4H-SiC (P63mc), Ti on Si's site next to interstitial O, 4H polytype, charge -2, on the Si site with 4 C at 1.88 to 1.89 Å, atom: Ti with 1 O at 1.90 Å and 4 C at 2.06 to 2.11 Å, part of the defect by PBEsol ΔSCF on r²SCAN geometries (remark: such values missed their lab check, which had only other elements) => core-level Ti 2p binding-energy shift (relative to Ti on Si's site at charge 0) -0.81 eV
HfZrO4 (Pc), Sr on Hf's site next to Ti on Hf's site, polar orthorhombic phase, Hf and Zr in alternate (001) planes, charge -2, atom: Ti with 7 O at 1.79 to 2.57 Å, part of the defect by r²SCAN ΔSCF (remark: such values missed their lab check, which had only other elements) => core-level Ti 2p binding-energy shift (relative to Ti on Hf's site at charge 0) -0.53 eV, initial-state part of the Ti 2p shift (relative to Ti on Hf's site at charge 0) -0.69 eV, final-state (screening) part of the Ti 2p shift (relative to Ti on Hf's site at charge 0) 0.16 eV
amorphous Ta2O5 film with TiN(001) top and bottom electrodes and 5.2 × 10¹⁴ cm⁻² of extra oxygen, Ti atom (bonded to 5 N at 1.99 to 2.16 Å; 2.2 Å from the defect's centre; in the electrode's outer plane) at C on O's site (in the electrode's outer plane) in a stack by PBEsol ΔSCF on r²SCAN geometries (remark: atoms' shifts narrowly missed their lab check; one small model of the interface; includes a wider rearrangement of the stack; atoms move off their sites) => core-level Ti 2p binding-energy shift (relative to the same atom without the defect) -0.50 eV, initial-state part of the Ti 2p shift (relative to the same atom without the defect) -0.50 eV, final-state (screening) part of the Ti 2p shift (relative to the same atom without the defect) 0.00 eV
2H-MoS2 (P63/mmc), Cl on S's site next to Ti on Mo's site, 2H polytype, at the measured lattice, charge -1, atom: Ti with 5 S at 2.39 to 2.40 Å and 1 Cl at 2.47 Å, part of the defect by PBEsol ΔSCF on r²SCAN geometries (remark: such values missed their lab check, which had only other elements) => core-level Ti 2p binding-energy shift (relative to Ti on Mo's site at charge -2) 0.61 eV
orthorhombic Hf0.5Zr0.5O2 between TiN(111) electrodes, Ti atom (bonded to 3 N at 2.07 to 2.13 Å, 1 O at 2.16 Å and 1 Hf at 3.43 Å; 2.0 Å from the defect's centre; in the electrode's outer plane that the polarization points away from) at an O vacancy (1.4 Å outside the electrode's outer plane that the polarization points away from) in a stack by r²SCAN ΔSCF (remark: atoms' shifts narrowly missed their lab check; one small model of the interface; the stack's own moments are left out) => core-level Ti 2p binding-energy shift (relative to the same atom without the defect) -0.20 eV
TiN(001)/m-ZrO2(010)/TiN(001) (+5.5 O/nm²), Ti atom (bonded to 5 N at 2.07 to 2.16 Å; 2.2 Å from the defect's centre; 4.3 Å into the electrode from the electrode's other outer plane) at an N vacancy (4.3 Å into the electrode from the electrode's outer plane) in a stack by LAK ΔSCF on r²SCAN geometries (remark: atoms' shifts narrowly missed their lab check; one small model of the interface) => core-level Ti 2p binding-energy shift (relative to the same atom without the defect) -0.25 eV
TiN(001)/m-HfO2(010)/TiN(001) (+7.5 O/nm²), Ti atom (bonded to 5 N at 2.02 to 2.17 Å and 1 O at 2.15 Å; bonded to the added O; 4.4 Å into the electrode from the electrode's other outer plane) at O on N's site (4.4 Å into the electrode from the electrode's outer plane) in a stack by PBEsol ΔSCF on r²SCAN geometries (remark: atoms' shifts narrowly missed their lab check; one small model of the interface) => core-level Ti 2p binding-energy shift (relative to the same atom without the defect) 0.06 eV, initial-state part of the Ti 2p shift (relative to the same atom without the defect) 0.12 eV, final-state (screening) part of the Ti 2p shift (relative to the same atom without the defect) -0.06 eV
hafnon (HfSiO4), N_{O}–Ti_{Hf} pair, charge +1, atom: Ti with 7 O at 1.93 to 2.47 Å and 1 N at 2.16 Å, part of the defect by PBEsol ΔSCF on r²SCAN geometries (remark: such values missed their lab check, which had only other elements) => core-level Ti 2p binding-energy shift (relative to Ti on Hf's site at charge 0) -0.18 eV